We ran r²SCAN on a neutral Zn-on-Sc antisite in CaSc2Zn9 (space group C2/m) (36-atom cell, from the pure elements) and found that its energy of formation is 1.15 eV.
We ran r²SCAN on a neutral Ge vacancy (next to 1 Ir and 5 Pt) in IrPt3Ge4 (space group Pm) (32-atom cell, from the pure elements) and found that its energy of formation is 1.72 eV.
When a neutral vacant palladium site (site 1 of 4) in Pd9Fe2Nb (space group P4/mmm) (48-atom cell, from the pure elements) is calculated with PBEsol (remark: not the ground state), the energy of formation is 2.03 eV.
When a neutral vacant strontium site (site 1 of 2) in LaSr2NaS4 (space group P2/m) (32-atom cell, from the pure elements) is calculated with MACE-MPA-0 (machine-learned potential), the energy of formation is 5.17 eV.
When a neutral vacant nitrogen site in ZnFe2MnN (space group P4/mmm) (30-atom cell, from the pure elements) is calculated with MACE-MPA-0 (machine-learned potential), the energy of formation is 1.46 eV.
When a neutral vacant uranium site in WU2 (space group I4/mmm) (27-atom cell, W-rich) is calculated with PET-OMat-S (machine-learned potential), the energy of formation is 2.22 eV.
When a neutral S-on-Pd antisite in PdSnS (space group Pca21) (24-atom cell, from the pure elements) is calculated with vdW-DF-cx (remark: doubtful: it includes the strain energy of another functional's geometry), the energy of formation is 0.94 eV.
When a neutral vacant cadmium site (site 6 of 6) in CdS (space group P1) (36-atom cell, Cd-rich) is calculated with TM (remark: doubtful: it includes the strain energy of another functional's geometry), the energy of formation is 3.84 eV.
When a neutral vacant selenium site (next to 2 Ga) in AlGa3In4Se8 (space group P-42m) (32-atom cell, from the pure elements) is calculated with HSE06 (remark: doubtful: it includes the strain energy of another functional's geometry), the energy of formation is 2.16 eV.
When a neutral vacant scandium site (next to 8 In and 4 Sc) in AlIn2Sc3 (space group P4/mmm) (24-atom cell, from the pure elements) is calculated with PET-MAD-S 1.6 (machine-learned potential), the energy of formation is 1.53 eV.
When a neutral arsenic-on-phosphorus antisite (site 1 of 2) in In2PAs (space group Cm) (32-atom cell, from the pure elements) is calculated with PBEsol, the energy of formation is 0.04 eV.
When a neutral S-on-Se antisite (site 3 of 5) in Pb5SnSSe5 (space group P1) (36-atom cell, from the pure elements) is calculated with HSE06, the energy of formation is 0.10 eV.
When a neutral Pd vacancy (next to 4 Co and 8 Pd) in MnCoPd6 (space group P4/mmm) (32-atom cell, from the pure elements) is calculated with PBEsol, the energy of formation is 1.55 eV.
When a neutral vacant silver site in Ag4Pd2Ba (space group I4/mmm) (28-atom cell, from the pure elements) is calculated with PET-MAD-S 1.6 (machine-learned potential), the energy of formation is 0.20 eV.
When a neutral S-on-Ti antisite in TiS2 (space group I4/m) (36-atom cell, Ti-rich) is calculated with vdW-DF3-opt1 (remark: doubtful: it includes the strain energy of another functional's geometry), the energy of formation is 7.30 eV.
When a neutral vacant bromine site (5-fold site) in HgNa2Br4 (space group Cmmm) (28-atom cell, from the pure elements) is calculated with r²SCAN, the energy of formation is 2.78 eV.
When a neutral vacant scandium site in Sc2LaMg9 (space group C2/m) (36-atom cell, from the pure elements) is calculated with PET-OMAD-S (machine-learned potential), the energy of formation is 1.59 eV.
When the neutral sulfur self-interstitial in Pb5Mg2S7 (space group C2/m) (42-atom cell, from the pure elements) is calculated with PET-OMat-S (machine-learned potential), the energy of formation is 1.54 eV.
When a neutral vacant germanium site (site 2 of 4) in NiCo3Ge8 (space group C2) (36-atom cell, from the pure elements) is calculated with PBEsol, the energy of formation is 1.86 eV.
We ran HSE06 on a neutral vacant tellurium site (next to 2 Mg, 3 Pb and 1 Sn) in Sn2Pb3MgTe6 (space group P-1) (36-atom cell, from the pure elements) (remark: doubtful: it includes the strain energy of another functional's geometry) and found that its energy of formation is 2.21 eV.
When a neutral Ti-on-Mo antisite in Ti5MoC4Si2 (space group P3m1) (48-atom cell, from the pure elements) is calculated with HSE06 (remark: doubtful: it includes the strain energy of another functional's geometry), the energy of formation is -1.34 eV.
When a neutral vacant copper site in Cu2Ti3O (space group P4132) (24-atom cell, from the pure elements) is calculated with HSE06 (remark: doubtful: it includes the strain energy of another functional's geometry), the energy of formation is 1.90 eV.
When a neutral zirconium-on-ruthenium antisite in Zn3RuZr2 (space group R-3m) (24-atom cell, from the pure elements) is calculated with HSE06 (remark: doubtful: it includes the strain energy of another functional's geometry), the energy of formation is 1.28 eV.
When a neutral cobalt-on-zirconium antisite in Co3ZrSc2 (space group P-3m1) (36-atom cell, from the pure elements) is calculated with PET-OMat-S (machine-learned potential), the energy of formation is 1.76 eV.
We ran r²SCAN on a neutral niobium-on-hafnium antisite (site 2 of 3) in NbTa2Hf3N6 (space group P3m1) (48-atom cell, from the pure elements) and found that its energy of formation is 1.02 eV.
When a neutral vacant oxygen site in Sr2OPo (space group P4/nmm) (32-atom cell, from the pure elements) is calculated with HSE06 (remark: doubtful: it includes the strain energy of another functional's geometry), the energy of formation is 6.20 eV.
When a neutral vacant scandium site (12-fold site) in Sc5NCl8 (space group C2/m) (28-atom cell, from the pure elements) is calculated with PET-OMat-S (machine-learned potential), the energy of formation is 1.78 eV.
When a neutral oxygen interstitial in AlTa3B8 (space group P6/mmm) (48-atom cell, from the pure elements) is calculated with r2SCAN+D3(BJ)-ATM (remark: doubtful), the energy of formation is -0.50 eV.
We ran r²SCAN on a neutral vacant nickel site in Ga3NiRh2 (space group P4/mmm) (24-atom cell, from the pure elements) and found that its energy of formation is 0.32 eV.
We ran PET-OMat-S (machine-learned potential) on a neutral vacant magnesium site (site 1 of 2) in Y3Mg2 (space group P4/mmm) (40-atom cell, Y-rich) and found that its energy of formation is 1.26 eV.
When a neutral Sc-on-La antisite in Mg6LaSc (space group P4/mmm) (32-atom cell, from the pure elements) is calculated with HSE06 (remark: doubtful: it includes the strain energy of another functional's geometry), the energy of formation is 0.64 eV.
We ran PBEsol on a neutral gallium-on-indium antisite (site 1 of 3) in Ga4In3PAs6 (space group R3m) (42-atom cell, from the pure elements) (remark: doubtful: it relaxed to a cell whose proportions differ from the given one's by over 8%) and found that its energy of formation is -0.42 eV.